DFT results

When an In atom occupying a Zn lattice site in LaAuZnAs2 (No. 156) (on 1 of 9 sublattice sites) is calculated with SevenNet-0 (machine-learned potential), the substitutional energy is 0.12 eV.